[SevenNet-0 (machine-learned potential)] RuMgO4 (Pnc2): lowest zone-centre optic mode frequency (negative when imaginary) = 127.1 cm-1
[r2SCAN meta-GGA] Rh5Fe (P2/m): total magnetic moment per atom = 0.56 μB/atom
[r2SCAN meta-GGA] Sc2Te3 (R-3c): K0 = 52 GPa
[MS0] Al2SrSi2O8 (P-3), in the BaAl2Si2O8 lattice: computed band gap Eg = 5.34 eV
[r2SCAN+rVV10] TiMoCN (R3m), external pressure of 7.5 GPa: mean atomic volume = 9.7 A^3/atom
[DFT-LDA] SnCo2Sc3 (P4/mmm): density of states within about 0.4 eV of the Fermi energy = 0.629 states/eV per atom, maximum local spin moment = 0.000 μB
[DFT (PBEsol)] CaMnSe2O8 (C2/m): lowest zone-centre optic mode frequency (negative when imaginary) = 50.99 cm-1
[DFT-LDA] ordered SbTeSe0.5S0.5 (P-1): mean atomic volume = 27.6 A^3/atom
[HSE06 hybrid DFT] NiMoSi2 (P4/nmm): lowest zone-centre optic mode frequency (negative when imaginary) = 147.8 cm-1
[PBEsol+DMFT] VZrTa2N4 (P4mm) (remark: not the ground state): computed band gap Eg = 0.00 eV
[PET-OMAD-S (machine-learned potential)] ordered AlAs0.4Sb0.6 (R-3m), biaxial ε∥ = -2%, (11-20) plane: energy relative to the unstrained structure = 6.324 meV atom⁻¹, mean in-plane normal stress in the tension-positive convention = -2.464 GPa
[r2SCAN+D3(BJ)] PtAsO2F6 (Cmmm) (remark: without LO-TO splitting): top zone-centre optical mode = 1051 cm-1
[DFT (PBEsol)] β-TiAl2O5 (Cmcm), -1.2% [010] uniaxial strain: mean atomic volume = 10.1 A^3/atom
[MACE-MPA-0 (machine-learned potential)] InAuSb (R-3m): K0 = 63 GPa
[r2SCAN+SOC] ordered Ba0.5Ca0.5AuAs0.75P0.25 (Cm), external pressure of 3 GPa: computed band gap Eg = 0.00 eV
[DFT-LDA] AuNb8 (I4/mmm): density of states within about 0.2 eV of the Fermi energy = 0.841 states/eV per atom
[PBEsol+DMFT] CoVGe (P63/mmc): largest long-lived d-shell local moment in the paramagnetic state = 0.492 μB, largest instantaneous d-shell moment m_inst = 1.940 μB, quasiparticle mass enhancement = 1.494
[PBEsol+SOC] VMoP (P-62m): density of states within about 0.2 eV of the Fermi energy = 0.795 states/eV per atom
[r2SCAN meta-GGA] 21R-SiC, +3.6% [1-100] uniaxial strain: lowest zone-centre optic mode frequency (negative when imaginary) = 126.9 cm-1, direction-averaged optical dielectric constant = 6.690, orientationally averaged refractive index in the long-wavelength limit = 2.587 [expt.: unstrained SiC (phase not stated): electronic permittivity 6.5; unstrained SiC (β): refractive index 2.63 (red light)]
[PET-OMat-S (machine-learned potential)] BiMgTlBr6 (P312): polycrystalline shear modulus in the Voigt-Reuss-Hill approximation = 5.38 GPa, VRH Young's modulus = 14.28 GPa, C11 = 28.28 GPa, C12 = 15.20 GPa, C13 = 9.39 GPa, C33 = 13.01 GPa
[SevenNet-l3i5+D3(BJ) (machine-learned potential)] MgAg2SnSe4 (I-42m), +1% biaxial strain in the (100) plane (remark: without LO-TO splitting): top zone-centre optical mode = 279 cm-1
[BEEF-vdW] ZrY2N3 (I4/mmm): formation energy from the elements = -1.71 eV/atom
[r2SCAN+rVV10] ScSO (Cmce): hole effective mass (harmonic mean over directions) = 0.468 m_e
[DFT (PBEsol)] Ni3CoScMg (R3m): formation energy referenced to the F-43m phases of MgScNi4 and MgScCo4 = 27.03 meV atom⁻¹, VRH Poisson's ratio = 0.283, longitudinal wave velocity of the polycrystalline aggregate = 6.165 km/s, speed of sound (shear waves, polycrystal) = 3.391 km/s, Debye temperature from elastic constants = 480.7 K
[r2SCAN meta-GGA] Zr2N2Te (P63/mmc), biaxial ε∥ = -2%, (0001) plane (remark: without LO-TO splitting): top zone-centre optical mode = 574 cm-1
[TM] BiSnAu (F-43m): formation energy from the elements = -0.05 eV/atom
[HSE06 hybrid DFT] Zn3Mg3GeO8 (C2/m): computed band gap Eg = 4.00 eV
[r2SCAN meta-GGA] Rh3PtGa2 (P-3m1), on the lattice of Rh3NiGa2 (remark: without LO-TO splitting): top zone-centre optical mode = 272 cm-1
[DFT (PBEsol)] ordered CuSn0.5Si0.5S2 (I-42m): computed Eg (direct) = 0.989 eV
[HSE06 hybrid DFT] Pt2ZnSi2 (C2/m): mean atomic volume = 16.0 A^3/atom
[r2SCAN+D3(BJ)+SOC] TaNbGe (Fmmm), -1% uniaxial strain along [001]: density of states within about 0.2 eV of the Fermi energy = 0.543 states/eV per atom, energy relative to the unstrained structure = 1.432 meV atom⁻¹, longitudinal stress in uniaxial tension (+) or compression (−) = -2.877 GPa
[PET-MAD-S 1.6 (machine-learned potential)] ZrRb2Br6 (Fm-3m): mean atomic volume = 34.4 A^3/atom